First-principles data

Chevrel-phase LuMo6Se8 by DFT-r2SCAN → mean atomic volume 20.4 Å^3/atom
orthorhombic SrV2O6 (strontium metavanadate) [Pnma] by r2SCAN+rVV10 → formation enthalpy -2.87 eV/atom
PbPtO2 [Imma] by DFT-r2SCAN → static dielectric constant κ 18.3
orthorhombic ScTcB2 [Pnma] by DFT-r2SCAN → K 216 GPa, G-modulus 139 GPa, Young's modulus E 343 GPa
Li2ZnGa [F-43m] by phonons alone in r2SCAN, at 300 K → electron mean free path λ at room temperature (r2SCAN) 15.4 nm
trigonal Cs2Ga2As2O7 [P-3m1] by r2SCAN+rVV10 → magnetic moment 0.00 μ_B/atom
orthorhombic LiNiB [Cmcm], non-spin-polarized by DFT-r2SCAN → formation enthalpy -0.14 eV/atom
tetragonal LiMg2AlTe4 [I-4], carriers: holes by PBEsol, with HSE06's band energies → μp along the axis of maximum hole mobility, from full matrix elements 46 cm2/V·s, ab-plane hole mobility μh for tetragonal, trigonal or hexagonal symmetry 46 cm2/V·s, c-axis hole mobility (tetragonal, trigonal or hexagonal crystal) 40 cm2/V·s, μ(m*_DOS/m0)^(3/2) for holes 40 cm2/V·s, τm (holes) 22 fs, p-type Seebeck coefficient magnitude predicted by that model for 10¹⁸ carriers/cm³ 470 uV/K
LiCuSb [F-43m] by r2SCAN with the coupling to phonons → electronic heat capacity coefficient γel (r2SCAN functional) 3.50 mJ/(mol K²)
tetragonal CeTh2O6 [I4/mmm] by r2SCAN+rVV10 → mean atomic volume 14.1 Å^3/atom
cubic Ca3PbS [Pm-3m] by r2SCAN with spin-orbit coupling → band gap calculated with r2SCAN including spin-orbit coupling 0.00 eV
diindium pentatelluride(I) [Cc] by r2SCAN+rVV10 → effective mass of electrons 0.35 m_e
rhombohedral potassium iodate by DFT-r2SCAN → formation enthalpy -0.99 eV/atom [observed: KIO3 (P1): formation enthalpy = -501.4 kJ/mol, or -1.039 eV/atom (298 K)]
monoclinic Mg7H12F2 [P2/m] by DFT-HSE06 (remark: without LO-TO splitting) → highest Γ-point phonon frequency 1506 cm⁻¹
KMnSe2 [I-4m2] by DFT-r2SCAN → calculated band gap 0.00 eV
W3NiP4 [R3m] by DFT-r2SCAN → mean atomic volume 14.1 Å^3/atom
monoclinic ZrVO3(PO4) [P21/c] by DFT-r2SCAN (remark: without LO-TO splitting) → highest Γ-point phonon frequency 1183 cm⁻¹
orthorhombic Na2PdS2 [Cmc21] by DFT-r2SCAN → density 3.61 g/cc, E_compound − E_competing phases -25 meV/atom, cohesive energy per atom 3.43 eV/atom
monoclinic PdTa2Se6 [C2/m] by DFT-PBEsol → net transport spin polarization along the majority-spin direction 0.0 %, maximum-to-median ratio of the three principal plasma frequencies 2.5
MgTh2N2S2 [R-3m] by DFT-r2SCAN → density 7.18 g/cc, E_compound − E_competing phases 21 meV/atom, cohesive energy per atom 6.23 eV/atom
orthorhombic Be2Al2Te5 [Imm2] by DFT-r2SCAN → density 4.69 g/cc, E_compound − E_competing phases 32 meV/atom, cohesive energy per atom 3.39 eV/atom
orthorhombic Y2TiOs3Al8 [Cmcm] by a learned potential, Reuss's bound at 300 K, on a structure that the potential relaxed and DFT didn't → bulk modulus in the Reuss approximation at room temperature computed with a machine-learned force field 125.5 GPa
orthorhombic ZnSnS2 [Pbcn] by DFT-r2SCAN → density 4.15 g/cc, cohesive energy per atom 3.35 eV/atom
rhombohedral Ba2PCl [R-3m] by evGW0 → calculated band gap 2.34 eV